DFT results

Within PBEsol on HSE06 geometries, an Os_Hf center in m-hafnium oxide (charge +1, spin 3/2, about C1 symmetry, nucleus: Hf with 7 O at 2.04 to 2.21 Å, 3.19 Å from the atom with the most spin) (remark: hardly checked against measurements for such a metal; the isotropic part lacks core polarization) is found to have a ¹⁷⁷Hf isotropic hyperfine parameter a_iso of 12.0 MHz and a dipolar ¹⁷⁷Hf hyperfine coupling constant T (A∥ = a_iso + 2T) of 0.83 MHz.
Within HSE06, the Hf_La-Va_O associate in hexagonal lanthanum oxide (charge -2, spin 3/2, on the O site with 4 La at a mean 2.39 Å, about C3v symmetry, nucleus: Hf with 3 O at 2.02 Å, part of the defect, 3.41 Å from the atom with the most spin) (remark: hardly checked against measurements for such a metal; the ground state is unsure; the isotropic part lacks core polarization) is found to have a ¹⁷⁷Hf isotropic hyperfine parameter a_iso of -86.2 MHz and a dipolar ¹⁷⁷Hf hyperfine coupling constant T (A∥ = a_iso + 2T) of 1.60 MHz.
The Hf_Si-S_O associate in alpha-quartz silica (P3₂21) (charge +1, spin 1/2, about C1 symmetry, nucleus: Hf with 5 O at 1.89 to 2.54 Å and 1 S at 2.74 Å, part of the defect, 2.74 Å from the atom with the most spin) was studied in PBEsol on HSE06 geometries (remark: the isotropic part lacks core polarization), where its ¹⁷⁷Hf isotropic hyperfine parameter a_iso equals -16.5 MHz and its dipolar ¹⁷⁷Hf hyperfine coupling constant T (A∥ = a_iso + 2T) equals -0.32 MHz.
The C_O-Y_Zr associate in ordered Hf₀.₅Zr₀.₅O₂ (Pc) (polar orthorhombic phase, Hf and Zr in alternate (001) planes, charge 0, spin 1/2, on the O site with 2 Hf and 1 Zr at a mean 2.11 Å, about C1 symmetry, nucleus: Hf with 6 O at 2.09 to 2.38 Å and 1 C at 2.21 Å, 2.21 Å from the atom with the most spin) was studied in HSE06 (remark: this charge is never the stable one; the isotropic part lacks core polarization), where its ¹⁷⁷Hf isotropic hyperfine parameter a_iso equals 76.5 MHz and its dipolar ¹⁷⁷Hf hyperfine coupling constant T (A∥ = a_iso + 2T) equals 10.2 MHz.
The Si_Hf-Y_Hf associate in hafnon (hafnium silicate) (charge 0, spin 1/2, about Cs symmetry, nucleus: Hf with 8 O at 2.08 to 2.29 Å, 4.13 Å from the atom with the most spin) was studied in PBEsol on HSE06 geometries (remark: a lower, rearranged state exists; the isotropic part lacks core polarization), where its ¹⁷⁷Hf isotropic hyperfine parameter a_iso equals -1.63 MHz and its dipolar ¹⁷⁷Hf hyperfine coupling constant T (A∥ = a_iso + 2T) equals 0.17 MHz.
Hf on Ga's site next to a vacancy of Ga in β-Ga2O3 (C2/m) (charge -1, spin 1/2, on the Ga site with 4 O at a mean 1.84 Å and the Ga site with 4 O at a mean 1.84 Å, about Cs symmetry, nucleus: Hf with 6 O at 2.04 to 2.08 Å, part of the defect, 3.74 Å from the atom with the most spin) was studied in r2SCAN on HSE06 geometries (remark: this charge is never the stable one; the isotropic part lacks core polarization), where its ¹⁷⁷Hf isotropic hyperfine parameter a_iso equals -0.49 MHz and its dipolar ¹⁷⁷Hf hyperfine coupling constant T (A∥ = a_iso + 2T) equals 0.07 MHz.
The Ga_Al-Hf_Al associate in θ-alumina (charge 0, spin 1/2, on the Al site with 4 O at a mean 1.77 Å and the Al site with 6 O at a mean 1.93 Å, about C1 symmetry, nucleus: Hf with 6 O at 2.02 to 2.25 Å, part of the defect and with the most spin) was studied in PBEsol on HSE06 geometries (remark: hardly checked against measurements for such a metal; this charge is never the stable one; the orbital term is left out, and may be large; the isotropic part lacks core polarization), where its ¹⁷⁷Hf isotropic hyperfine parameter a_iso equals 214 MHz and its dipolar ¹⁷⁷Hf hyperfine coupling constant T (A∥ = a_iso + 2T) equals 9.33 MHz.